Computed values

| Crystal | Space group | System | Theory | Remark | Energy relative to zinc blende [meV/atom] |
|---|---|---|---|---|---|
| wurtzite BP | P63mc | - | PBEsol | - | 9.59 |
| 4H-SiC | - | starting from P63mc structure 1 | revPBE | doubtful: it includes the strain energy of another functional's geometry | -0.46 |
| Ga1 P1 | No. 187 | - | revPBE | doubtful: it includes the strain energy of another functional's geometry | 556.0 |
| rock-salt CdS | - | - | TPSS | doubtful: it includes the strain energy of another functional's geometry | 67.16 |